Simulation summary

formula	symmetry	case	theory	remark	result
AlN	-	Mn at the Al position (Mn_Al), net magnetization 4 μB (q = 0), 5 μB (q = -1)	HISS	from an extrapolated curve; such barriers missed their lab check, and real ones can be far lower	classical capture barrier from the configuration-coordinate curves (hole capture at charge -1) 1.05 eV
CH₃Br* dissociation to CH₃* and Br* on the Mo/N termination of β-Mo₂N(001)	-	-	harmonic transition-state theory on r²SCAN+rVV10//rev-vdW-DF2	the same calculation in rev-vdW-DF2 missed its lab check on barriers; a structure isn't fully relaxed; may include the slab's own magnetism	log10 of the forward rate constant in s⁻¹ (200 °C) 13.0; log10 of the forward rate constant in s⁻¹ (300 °C) 13.1; log10 of the forward rate constant in s⁻¹ (400 °C) 13.1; log10 of the backward rate constant in s⁻¹ (300 °C, per site at unit coverages) -6.3; log10 of the reaction probability per collision from the gas (300 °C) 0.0
SiH2I2 adsorbed on Ru/Si-terminated CsCl-type RuSi(110) precovered with 2.1 tmm per nm²	-	0.97 nm² cell, tmm: trimethylenemethane	rev-vdW-DF2	this method missed its lab check on clean surfaces; the surface itself rearranges; the layer rearranges into a higher form than its reference, and a lower one may exist; it may split as it lands	adsorption energy (negative if bound) -1.38 eV; change in adsorption energy from the clean surface (positive if weaker) 0.51 eV
alpha-quartz GeO₂	P3₁21, No. 152	missing Ge atom (v_Ge), M_tot = 0 μ_B at q = -2, M_tot = 1 μ_B at q = -3, metastable state at q = -2	DD-r²SCAN	a lower electronic state was found; one charge is never the lowest (negative U); an unsure charge correction; the carrier changes its orbital on the way; one vibration describes it poorly; such barriers missed their lab check, and real ones can be far lower	classical capture barrier from the configuration-coordinate curves (hole capture at charge -3) 0.07 eV
amorphous Ga-Zn oxide (Ga:Zn = 2:1)	-	Ga atom (bonded to 4 O; 3.30 Å from the defect) at an O vacancy with one H 3.4 Å away (charge +1; as H on metal; the missing O was bonded to 2 Ga and 1 Zn; the metals nearest to the vacant site are Ga at 1.7 Å, Ga at 2.0 Å, Zn at 2.1 Å, Ga at 3.3 Å and Zn at 3.4 Å)	DFT (r2SCAN)	not checked against measurements; a learned potential made the glass; without the cell's charged background, about 0.2 eV higher per unit of positive charge; with the core hole its sign may differ	initial-state Ga 1s binding-energy shift (relative to its element's mean in the defect-free film) 0.43 eV; initial-state Ga 1s binding-energy shift (relative to the same atom without the defect) 0.65 eV
EtOH adsorbed on β-Si3N4(0001) with 6.0 Si-H and 6.0 NH per nm²	-	coverage 0.67 per nm², intact	r²SCAN+rVV10	-	net Bader charge on the adsorbate -0.02 e; vacuum level shift on adsorption -0.12 eV
LaF3(0001)	-	ligand transfer F* + TiCl4 → Cl* + TiFCl3, which hands Cl to a top La atom (originally bonded to 9 F; already with 2 Cl in place of as many F), 1.33 nm² cell	rev-vdW-DF2//r²SCAN+rVV10	r2SCAN+rVV10 missed its lab check on barriers; a higher saddle may lie on the way; other bonds change too	activation barrier (from the adsorbed state) 0.23 eV; transition-state energy (relative to the separated reactants) -0.72 eV; reverse barrier (from the adsorbed products) 0.55 eV; overall barrier (largest rise from any state to a later one, desorption included) 1.06 eV
bare TiN(100)	-	surface N atom (bonded to 5 Ti, and to Zr of the adsorbate; 0.1 Å above the adsorbate-free surface's top heavy atom) beside the adsorbed product of the step ZrCl4 → ZrCl3* + Cl*, coverage 0.86 per nm²	r²SCAN ΔSCF on r²SCAN+rVV10 geometries	its lab check passed, but had no case like this; the product may have lower forms	core-level N 1s binding energy (from the Fermi level, calibrated to one measured line) 397.63 eV; core-level N 1s binding-energy shift (relative to the substrate's own line) 0.41 eV; initial-state part of the N 1s shift (relative to the substrate's own line) 0.40 eV; final-state (screening) part of the N 1s shift (relative to the substrate's own line) 0.01 eV